Computed values

disilver carbonate (C2/m, #12), on the lattice of Na2CO3; HSE06; theoretical minimum direct band gap 2.499 eV
AlBN2 (P3m1, #156), +1.5% biaxial strain in the (0001) plane; r²SCAN; cell volume per atom 8.4 Å³ per atom
Ir2NiCuAl4 (Cmmm, #65), +1.2% uniaxial strain along [010]; PBE; cell volume per atom 13.3 Å³ per atom
Sr2TiN2Br2 (I4/mmm, #139); SevenNet-0 (machine-learned potential) (remark: doubtful: it relaxed to a cell whose proportions differ from the given one's by over 8%); minimum optical phonon frequency ω_min at the Γ point (imaginary modes negative) -390.0 1/cm
Sr3Ru2SnO9 (P4/mmm, #123), -1% biaxial strain in the (110) plane; PBE; theoretical band-gap energy 0.00 eV
Sr2HfRuO6 (P4/mmm, #123); SevenNet-0 (machine-learned potential); Hill-averaged shear modulus GH 71.75 GPa; E_VRH 186.5 GPa; C11 275.5 GPa; C12 92.13 GPa; C13 94.84 GPa; C33 284.3 GPa
Sr2InSbN4 (C2/m), -0.75% biaxial strain in the (001) plane; PBE; energy relative to the unstrained structure 1.211 meV per atom; mean in-plane normal stress in the tension-positive convention -1.651 GPa
anatase (titanium(IV) oxide), -2% uniaxial strain along [110]; HSEsol; theoretical minimum direct band gap 3.876 eV [experimental value: unstrained TiO2 (anatase, I41/amd): smallest direct gap 3.5 eV]
BaSr2MgGe2O8 (P-3m1, #164); r²SCAN; electron effective mass m* 0.41 m0
MoSe2, sheet; SevenNet-0 (machine-learned potential); average in-plane Young's modulus Y2D 62.47 N/m
MgBi (P-6m2, #187), +2% biaxial strain in the (0001) plane; LDA; cell volume per atom 26.6 Å³ per atom
aluminum orthoniobate (Pnc2, #30), -2.25% biaxial strain in the (100) plane; MACE-MPA-0 (machine-learned potential) (remark: without LO-TO splitting); highest Γ-point phonon frequency 868 1/cm